Compound; Space group; System; Functional; Remark; Result
α-cristobalite SiO2(101) with 4.9 single silanols per nm²; -; band of the O-H stretch of weakly hydrogen-bonded OH bonded to Mo and Si (one mode per cell) at the reacting site after the step O-MoOCl3* + H → O-MoOCl2* + HCl (earlier: MoOCl4 binds at O-H and loses Cl as HCl), 1.6 nm² cell; PBEsol; the product may have lower forms; mean bond distance of the stretching bonds 0.989 Å
gas-phase dissociation NbF5(PMe3) → NbF4(PMe3) + F; -; -; B2GP-PLYP-D3(BJ)//ωB97X-D3(BJ); not checked against measurements; bond dissociation energy D_0 5.42 eV
clean AlN (10-10) facet; -; "reaction GeH4(g) → GeH3* + H* (dissociative adsorption; GeH3 goes to the Al atom and H to the N atom) at two top atoms that face each other across a trough (bare Al and bare N), lateral cell area of 1.23 nm²"; transition-state theory on rev-vdW-DF2//r²SCAN+rVV10; r2SCAN+rVV10 missed its lab check on barriers; "log10 of the rate in s⁻¹ per unoccupied site for gas-phase reactant at 1 Torr crossing the barrier at 1100 °C 4.0; log10 of the rate in s⁻¹ per unoccupied site for gas-phase reactant at 1 Torr crossing the barrier at 1350 °C 4.0; log10 of the rate in s⁻¹ per unoccupied site for gas-phase reactant at 1 Torr crossing the barrier at 1600 °C 4.0; log10 of the rate constant in s⁻¹ from the adsorbed state at 1100 °C 11.6; log10 of the rate constant in s⁻¹ from the adsorbed state at 1350 °C 11.8"
single W atom adsorbed at a close-packed step of Pd(100); -; -; RPBE; "the same calculation in r2SCAN+rVV10 missed its lab check on metal adatoms; the adatom is metastable, as it's lower once it enters or rearranges the surface; the slab's magnetism may be an artefact"; E_ad at the lower side of the step edge (isolated-atom reference, negative = stable) -6.549 eV
Pca2₁ Hf0.75Zr0.25O2 with 6.25% Sr on cation sites, compensated by vacancies on 3.12% of O sites; -; stress-free, one Hf23Zr7Sr2O62 SQS, most favourable unconstrained ferroelectric reversal path identified in a cell of 32 f.u.; HSE06 on r²SCAN+rVV10 geometries; -; computed band-gap energy (at the transition state) 5.39 eV
aminated monoclinic HfO2(001), with 3.8 bridging NH2 and 3.8 bridging OH per nm², then modified (added HCl: 5.7 per nm²); -; recoil ejection of Cl from the surface, kick along the outward normal to the Cl atom, which has no covalent bonds to the surface and lies 0.08 Å below the highest atom, 1.06 nm² cell at 0 K; r²SCAN+rVV10 on r²SCAN geometries; "not checked against measurements; it's an ion on the surface but leaves neutral, so this includes moving an electron"; energy cost of removing a neutral chlorine atom with all atomic positions fixed 5.33 eV
ordered Hf0.5Zr0.5O2; #7; H_i–Y_Zr pair, polar orthorhombic phase, Hf and Zr in alternate (001) planes, charge +1, spin 1/2, about C1 symmetry, nucleus: O with 2 Hf at 2.10 to 2.15 Å, 1 O at 2.34 Å and 1 Y at 2.40 Å, with the most spin; HSE06; a lower, rearranged state exists; "isotropic ¹⁷O hyperfine constant A_iso -52.1 MHz; ¹⁷O dipolar hyperfine coupling T (A∥ = a_iso + 2T) -95.2 MHz; e²qQ/h for ¹⁷O -10.3 MHz; EFG asymmetry (V_xx − V_yy)/V_zz 0.14; Voronoi spin population of the atom 0.610 electrons; atomic s spin population ρ_s (PAW sphere) 0.011 electrons"
the reaction H2* → 2 H* on Mo(110) precovered with 12.5 NH per nm²; -; 1.12 nm² cell; r²SCAN+rVV10//rev-vdW-DF2; not checked against measurements; ΔE_rxn (species adsorbed separately) -0.84 eV
MoP; P-6m2; Si migration by the vacancy mechanism, on P's site, paired with a vacancy of P; r2SCAN; -; "Bader charge of Si in the lowest-energy configuration -0.12 e; Si magnetic moment in the lowest-energy configuration 0 μB; defect-induced volume change upon relaxation, lowest-energy state -4.4 Å^3; nearest silicon-molybdenum separation in the lowest-energy state 2.49 Å; nearest silicon-phosphorus separation in the lowest-energy state 3.16 Å"
Ga-Zn-O in the amorphous phase (Ga:Zn at. ratio 2:1); -; "O atom (neighbours Ga at 1.86 Å (which has 4 O), Ga at 2.03 Å (4 O), Zn at 2.03 Å (5 O), Zn at 2.07 Å (5 O); 3.77 Å from the defect) at an O vacancy with one H 3.6 Å away (charge -1; as H on metal; the missing O was bonded to 2 Ga and 1 Zn; the metals nearest to the vacant site are Ga at 1.5 Å, Ga at 1.6 Å, Zn at 2.1 Å, Ga at 3.2 Å and Ga at 3.2 Å)"; r²SCAN ΔSCF; "not checked against measurements; a learned potential made the glass; metals trap two of the electrons; includes a lasting rearrangement of the glass; without the cell's charged background, about 0.2 eV higher per unit of positive charge"; O 1s chemical shift in binding energy, referenced to the average of all O sites in the defect-free film -0.36 eV
amorphous In-Ga-Zn oxide (In:Ga:Zn = 3:1:2); -; "Zn atom (bonded to 5 O; 2.77 Å from the defect) at interstitial H (charge -1; as H on metal; nearest metals In at 1.9 Å, In at 2.0 Å, Zn at 2.3 Å, Zn at 2.8 Å and In at 3.2 Å)"; r2SCAN; "not checked against measurements; a learned potential made the glass; usually not the lowest form at this charge; without the cell's charged background, about 0.2 eV higher per unit of positive charge; with the core hole its sign may differ"; "Zn 1s binding energy shift without final-state effects, relative to the Zn average in the defect-free film -0.16 eV; initial-state Zn 1s core-level shift (CLS) from the same atom's binding energy in the pristine structure -0.01 eV"
first Si-O hydrolysis transition state (SiO2 cluster model Si(OH)2F-OSiH3, aqueous); -; "6 further explicit waters, in pure water, associative path; at this point: Si-O forms"; ωB97M-V/SMD//B3LYP-D4; -; "Si-O WBO (bond to leaving group) 0.72; IAO charge on the central Si atom 1.94 e; IAO charge on the leaving O -1.02 e; Wiberg bond order of the Si–O bond being formed 0.24"